{"formula": "Y3Al5O12 garnet", "case": "Au interstitial defect (Au_i)", "xc": "r2SCAN with HSE06 band edges", "remark": "a lower state may be missing; an unsure finite-size correction; such peaks were too low in GaN", "emission peak if radiative (electron capture at charge +3) [eV]": 2.70}
{"formula": "alpha-quartz SiO2", "sg": "P3221", "case": "substitutional C on the O site adjacent to substitutional P on the Si site (C_O–P_Si), in its lowest form at each charge", "xc": "HSE", "remark": "the supercell may bias an open shell's anisotropy; not checked against measurements", "slope of the formation energy with tensile biaxial strain in the (001) plane (charge 0) [meV/%]": -1, "slope of the formation energy with tensile strain under uniaxial stress along [100] (charge 0, minimum over orientations) [meV/%]": -17, "slope of the formation energy with tensile strain under uniaxial stress along [100] (charge 0, maximum over orientations) [meV/%]": 24}
{"formula": "AlSb (space group F-43m) doped with 2.7×10²⁰ cm⁻³ Te occupying 1.56% of the Sb sublattice", "case": "periodic array of neutral dopants, at the undoped r2SCAN+rVV10 lattice, no spin-orbit coupling", "xc": "TASK on r2SCAN geometries", "remark": "the same calculation in HSE06 missed its lab check", "calculated change in the band gap (undoped host with as many electrons in jellium) [eV]": -0.020, "optical effective mass (undoped host with as many electrons in jellium) [m_e]": 0.379, "unscreened plasma energy (undoped host with as many electrons in jellium) [eV]": 0.986}
{"formula": "α-AlF3(01-12) + 1 AlF3", "case": "ligand transfer F* + Ga(NMe2)3 → NMe2* + GaF(NMe2)2, which hands NMe2 to the added Al atom (originally bonded to 5 F), 1.92 nm² cell", "xc": "rev-vdW-DF2//r2SCAN+rVV10", "remark": "not checked against measurements; the product has a lower form", "reaction energy (from the separated reactants to the separated products) [eV]": 0.54, "desorption energy of the gaseous product [eV]": 2.51}
{"formula": "splitting of surface-bound H2O2 into surface-bound OOH and H on the molybdenum (110) surface already carrying 2.3 ethylcyclopentadienyl ligands per square nanometer", "case": "1.75 nm² cell", "xc": "harmonic transition-state theory on optB88-vdW//rev-vdW-DF2", "remark": "the same calculation in rev-vdW-DF2 missed its lab check on clean surfaces' barriers; an adsorbed state may be short-lived; only an estimate, as no saddle converged; may be too fast, as any rise to the separated fragments isn't counted", "log10 of the forward rate constant in s⁻¹ (200 °C)": 13.0, "log10 of the forward rate constant in s⁻¹ (300 °C)": 13.1, "log10 of the forward rate constant in s⁻¹ (400 °C)": 13.1}
{"formula": "hexagonal NbSi2", "sg": "P6222", "case": "Re dissolved, rich limits set by the pure elements or spontaneous vacancies, ignoring other compounds", "xc": "r²SCAN", "remark": "this method missed its lab check", "equilibrium activation energy of diffusion by Nb vacancies, from its most stable site (Nb-rich) [eV]": 8.92, "equilibrium activation energy of diffusion by Nb vacancies, from its most stable site (Si-rich) [eV]": 7.32}
{"formula": "adsorbate-free Co(0001) surface", "case": "ordered monolayer of the alcohol C10H5F17O (R-OH → RO* + ½ H2, R = 1H,1H,2H,2H-perfluorodecyl), 2.72 molecules per nm², 1 per cell", "xc": "r2SCAN+rVV10 on rev-vdW-DF2 geometries", "remark": "this kind of calculation missed its lab check; such changes were mostly too negative", "change in work function on coating [eV]": -0.83}
{"formula": "m-ZrO2", "case": "substitutional F on the O site adjacent to substitutional N on the O site (F_O–N_O), charge +1, spin 1/2, on the O site with 3 Zr at a mean 2.09 Å and the O site with 3 Zr at a mean 2.09 Å, about C1 symmetry, nucleus: Zr with 5 O at 2.04 to 2.23 Å, 1 F at 2.20 Å and 1 N at 2.20 Å, 2.2 Å from the atom with the most spin", "xc": "r2SCAN on HSE06 geometries", "remark": "this charge is never the stable one", "quadrupole coupling eQVzz/h of ⁹¹Zr [MHz]": -36.2, "net spin on the atom (in its Voronoi cell) [electrons]": -0.011}
{"formula": "near-interface Ga vacancy, Al2SiO5 on (0001) GaN", "case": "0.8 Å into the GaN from interface 1, the Ga face, (0001), of GaN against Al2SiO5, at a site bonded to 3 N + 1 O", "xc": "HSE", "remark": "one site in one model; the defect moves or rebonds away from this site; this method missed its lab check", "isotropic N-14 hyperfine coupling of the atom with the most spin (charge state +2) [MHz]": 19.0}
{"formula": "anatase TiO2", "sg": "I41/amd", "case": "substitutional Al on the Ti site adjacent to substitutional F on the O site (Al_Ti–F_O), charge +1, spin 1/2, about C1 symmetry, nucleus: Ti with 6 O at 1.84 to 2.07 Å, 2.07 Å from the atom with the most spin", "xc": "HSE", "remark": "a lower, rearranged state exists", "net p spin on the atom (in its PAW sphere) [electrons]": -0.003, "net d spin on the atom (in its PAW sphere) [electrons]": -0.023}
{"formula": "hexagonal AlN", "sg": "P63mc", "case": "decohesion between adjacent (10-14) planes, wurtzite structure, cut between atomic planes 0.38 Å apart, with Al outermost on both sides", "xc": "r2SCAN+rVV10 on r2SCAN geometries", "remark": "not checked against measurements; may depend on the slab's thickness", "rigid work of separation (both faces together, unrelaxed) [J/m²]": 8.44}
{"formula": "extra Ag atom in organosilicate glass (SiCOH) with CH2 as a quarter of its bridges", "case": "charge -1, mean over cells' lowest sites", "xc": "r²SCAN", "remark": "this method missed its lab check; the glass is a bond-switching model", "distance from Ag to its nearest atom [Å]": 1.65}
{"formula": "diamond (C)", "case": "substitutional Mg dopant adjacent to a H interstitial defect (Mg_C–H_i), charge -1, Cs symmetry, atom: the defect's H, with 1 C and 1 Mg as neighbours", "xc": "r²SCAN", "remark": "may depend on the cell's size and k-points", "bond angle C-H-Mg [degrees]": 152}
{"formula": "gas-phase protolysis Rh(hfac)(CO)2 + (CH3)2NNH2 → Rh(CH3N(CH3)NH)(CO)2 + Hhfac", "case": "Hhfac: hexafluoroacetylacetone (enol), hfac: hexafluoroacetylacetonate", "xc": "r2SCAN-D4 on a saddle from the learned potential OrbMol-v2", "remark": "not checked against measurements; DFT didn't confirm this saddle", "transition-state electronic energy relative to the separated reactants (singlet path, step 2 of 2) [kJ/mol]": 10.4}
{"formula": "bare Cu(111) slab", "case": "C atom (bonded to H, 2 C and In; one of 3 alike) of intact adsorbed InCp, coverage 1.14 per nm²", "xc": "PBEsol ΔSCF on r2SCAN+rVV10 geometries", "remark": "not checked against measurements; a charge-transfer final state, so the main line may lie higher", "core-level C 1s binding-energy shift (relative to C bonded to H, 2 C and In in gaseous InCp, after adding the adsorbate-free surface's work function) [eV]": -0.53}
{"formula": "short-circuited Fe(001)/BaTiO3(001)/Fe(001) capacitor with a tetragonal P4mm film", "case": "16 cation planes thick, ending in TiO2 below and BaO above, bcc Fe strained to fit the film, abrupt single-domain model, polarized away from the top interface, reached by spontaneous reversal from the opposite polarity", "xc": "PBEsol on r2SCAN+rVV10 geometries", "remark": "the same calculation in HSE06 missed its lab check; carriers spilled into the film in r2SCAN+rVV10, so barriers and fields reflect a pinned band edge, not the interface", "electron barrier (interface that the polarization points away from) [eV]": -0.13, "electron barrier (interface that the polarization points toward) [eV]": -0.18, "hole barrier (interface that the polarization points away from) [eV]": 1.95, "hole barrier (interface that the polarization points toward) [eV]": 2.00}
{"formula": "interstitial H near the interface of SiO2 on 4H-SiC(11-20)", "case": "0.1 Å into the amorphous SiO2 from interface 1, bonded to 1 C at charge +1, bonded to 2 Si at charge -1", "xc": "HSE", "remark": "one site in one model; its depth differs with its charge; this method missed its lab check", "transition level above valence band of 4H-SiC (0/-1) [eV]": 2.36, "transition level below conduction band of 4H-SiC (0/-1) [eV]": 0.78, "transition level above valence band of amorphous SiO2 (0/-1) [eV]": 4.76, "transition level below conduction band of amorphous SiO2 (0/-1) [eV]": 2.71}
{"formula": "amorphous In-Ga-Zn oxide (In:Ga:Zn = 4:2:3)", "case": "O atom (of those within 4 Å) whose 1s level changes most at an O vacancy holding one H (charge -1; with two electrons trapped on metals)", "xc": "HSE06 ΔSCF on r2SCAN geometries", "remark": "not checked against measurements; a learned potential made the glass; without the cell's charged background, about 0.2 eV higher per unit of positive charge; most sites may ionize in a larger cell; some sites include a lasting rearrangement of the glass; most sites are probably less stable than at charge +1", "core-level O 1s binding-energy shift (relative to its element's mean in the defect-free film, mean over 23 sites) [eV]": -0.51, "core-level O 1s binding-energy shift (relative to its element's mean in the defect-free film, lowest of 23 sites) [eV]": -1.75, "core-level O 1s binding-energy shift (relative to its element's mean in the defect-free film, highest of 23 sites) [eV]": 0.59, "core-level O 1s binding-energy shift (relative to its element's mean in the defect-free film, mean over the 3 sites where it's bonded to 2 In, 1 Ga and 1 Zn) [eV]": -0.21, "core-level O 1s binding-energy shift (relative to its element's mean in the defect-free film, mean over the 5 sites where it's bonded to 3 In) [eV]": -0.96, "core-level O 1s binding-energy shift (relative to its element's mean in the defect-free film, mean over the 3 sites where it's bonded to 1 In, 1 Ga and 1 Zn) [eV]": -0.52}
{"formula": "amorphous InGaZnO_x (In/Ga/Zn molar ratio 1/3/6)", "case": "O atom (bonded to 4 Zn; 3.30 Å from the defect) at interstitial H (charge -1; as a hydroxyl; nearest metals Zn at 2.6 Å, Zn at 2.6 Å, Zn at 2.6 Å, Ga at 2.7 Å and Zn at 2.7 Å)", "xc": "r²SCAN", "remark": "such values missed their lab check; a learned potential made the glass; metals trap two of the electrons, and in HSE06 such forms are almost never as stable as charge +1; includes a lasting rearrangement of the glass", "quadrupole coupling C_Q of ¹⁷O [MHz]": -2.31, "field-gradient asymmetry η": 0.66}
{"formula": "amorphous ternary oxide containing gallium and zinc in a mole ratio of 1 to 1", "case": "O atom (of a hydroxyl; neighbours Zn at 2.04 Å (which has 4 O), Zn at 2.08 Å (4 O), Zn at 2.15 Å (4 O); H at 0.983 Å; 0.98 Å from the defect) at interstitial H (charge +1; as a hydroxyl; nearest metals Zn at 2.4 Å, Zn at 2.5 Å, Zn at 2.5 Å, Ga at 3.0 Å and Zn at 3.0 Å)", "xc": "LAK on r2SCAN geometries", "remark": "such values missed their lab check; a learned potential made the glass", "quadrupole coupling C_Q of ¹⁷O [MHz]": -5.01, "field-gradient asymmetry η": 0.48}
{"formula": "interfacial S-vacancy–NH complex at the a-Al2O3/1L-MoS2 interface", "case": "1.5 Å into the monolayer MoS2 from interface 1", "xc": "HSE06+D3(BJ)", "remark": "one site in one model; the passivant doesn't stay bonded at the defect", "net spin moment (charge state +1) [μB]": 1, "largest Hirshfeld spin of one atom, on N (charge state +1) [μB]": 0.33}
{"formula": "hydrogenated a-C containing 36 atom % H (C96H54 supercell)", "case": "reaction C=C + HBr → C(Br)-CH of one molecule with one C=C bond, lowest found in a search over such bonds", "xc": "r2SCAN+rVV10", "remark": "this method missed its lab check on reaction energies; the glass is a bond-switching model", "reaction energy (from the free gas and the empty glass, negative if favourable) [eV]": -1.81}
{"formula": "Ga_Ta substitutional defect in amorphous TaB2", "case": "mean over sites", "xc": "r²SCAN", "remark": "not checked against measurements; a learned potential made the glass; only 1 site gave a value; sites were chosen for an easy hop of the host's atom", "activation energy of the vacancy hop relative to Ta's own (barrier difference less binding) [eV]": -2.11}
{"formula": "aqueous conversion of [Fe(C2H3O2)(OH)(H2O)4] (octahedral, quintet, ligand bound by 1 carboxyl O) to [Fe(C2H3O2)(OH)(H2O)2] (trigonal bipyramidal, quintet, ligand bound by 2 carboxyl O)", "case": "balanced by liquid water; ligand, in any protonation state: acetate", "xc": "PBE0-D3(BJ)/SMD//B3LYP-D4 with no outer waters", "remark": "not checked against measurements", "standard Gibbs energy change at 25 °C [kJ/mol]": -10.2}
{"formula": "gaseous SnF(hmds)", "case": "name: (bis(trimethylsilyl)amido)fluorotin", "xc": "G0W0@ωB97X-D3(BJ)//ωB97X-D3(BJ)", "remark": "not checked against measurements", "binding energy of occupied level 14 (counted from the highest, with levels of like energy grouped) [eV]": 14.7, "binding energy of occupied level 15 (counted from the highest, with levels of like energy grouped) [eV]": 15.0, "binding energy of occupied level 16 (counted from the highest, with levels of like energy grouped) [eV]": 16.1, "binding energy of occupied level 17 (counted from the highest, with levels of like energy grouped) [eV]": 16.3, "binding energy of occupied level 18 (counted from the highest, with levels of like energy grouped) [eV]": 21.9, "binding energy of occupied level 19 (counted from the highest, with levels of like energy grouped) [eV]": 22.3}
{"formula": "amorphous HfF4", "case": "ligand transfer F* + Al(C2H5)3 → C2H5* + AlF(C2H5)2, which hands C2H5 to a top Hf atom (originally bonded to 6 F), 1.39 nm² cell", "xc": "ωB97M-V//r2SCAN+rVV10", "remark": "r2SCAN+rVV10 missed its lab check on barriers; a higher saddle may lie on the way; a lower path may exist; one site of one small amorphous model", "activation barrier (from the adsorbed state) [eV]": 0.33, "transition-state energy (relative to the separated reactants) [eV]": -1.12, "reverse barrier (from the adsorbed products) [eV]": 0.73}
{"formula": "Si–Ge scission in SiGe by F⁻(aq) with NH4⁺(aq) (cluster model: SiH3-GeH3)", "case": "3 further explicit waters, etchant at 1 mol/L, its parts already together, associative path", "xc": "PBE0-D3(BJ)/SMD//B3LYP-D4", "remark": "this method missed its lab check; the change with temperature is unreliable; ωB97M-V's barriers for Ge and SiGe are far above those from measured etch rates", "log10 of the Eyring rate per bond in s⁻¹ (80 °C, 1 mol/L of preassociated etchant)": -0.3}
{"formula": "aminated monoclinic HfO2(001), with 3.8 bridging NH2 and 3.8 bridging OH per nm²", "case": "F atom (bonded to 2 Hf of the surface) of reacted NF3 (split into F2N (on N) and F (on Hf)), coverage 0.95 per nm²", "xc": "HSE06 ΔSCF on r2SCAN+rVV10 geometries", "remark": "not checked against measurements; the surface is metastable, as it has a lower form; other products may be lower", "core-level F 1s binding-energy shift (relative to F bonded to N in gaseous NF3) [eV]": -5.67}
{"formula": "reaction SiH2I2* → SiHI2* + H* on Si-terminated CoSi2(111) precovered with 0.7 iPr-dad per nm²", "case": "1.49 nm² cell, iPr-dad: 1,4-diisopropyl-1,4-diazabutadiene", "xc": "RPBE//rev-vdW-DF2", "remark": "not checked against measurements", "reaction energy (each species adsorbed separately) [eV]": -0.97}
{"formula": "SiH2Cl/CoSi(100) (Co/Si termination, acac precoverage 2.6 × 10¹⁴ cm⁻²)", "case": "1.56 nm² cell, acac: acetylacetonate", "xc": "r2SCAN+rVV10//rev-vdW-DF2", "remark": "the same calculation in rev-vdW-DF2 missed its lab check on clean surfaces; the slab's lower magnetic state isn't used", "formation energy (against SiH4(g), HCl(g) and H2(g)) [eV]": -1.74}
{"formula": "ZnO (hexagonal, P63mc) with 6.25% V occupancy on the Zn site (2.6×10²¹ cm⁻³)", "case": "periodic array of neutral dopants, at the undoped r2SCAN lattice, no spin-orbit coupling", "xc": "TASK on r2SCAN geometries", "remark": "not checked against measurements; dopant states pin the Fermi level, so the carrier count is an estimate", "calculated mean energy of the majority-spin impurity band in the gap (above the valence band edge) [eV]": 1.90, "calculated bottom of the majority-spin impurity band in the gap (above the valence band edge) [eV]": 1.89, "calculated top of the majority-spin impurity band in the gap (above the valence band edge) [eV]": 1.94, "filling of the majority-spin impurity band in the gap [%]": 100, "share on V of the majority-spin impurity band in the gap [%]": 84, "share on V's neighbors of the majority-spin impurity band in the gap [%]": 10}
{"formula": "amorphous In-Zn oxide (In:Zn = 5:1)", "case": "O atom (bonded to 4 In at 2.06 to 2.42 Å), defect-free, quenched sample 6", "xc": "r²SCAN", "remark": "such values missed their lab check; a learned potential made the glass", "quadrupole coupling C_Q of ¹⁷O [MHz]": 3.36, "field-gradient asymmetry η": 0.53}